Simulation summary

According to r²SCAN+U, BaBi4Cu3O12 (space group Im-3) has an enthalpy of formation of -1.25 eV atom⁻¹.

At the r²SCAN+U level, Tl2BaFe3F12 (space group C2/m) shows a calculated direct band gap of 0.64 eV and a calculated band gap including spin-orbit coupling of 0.64 eV.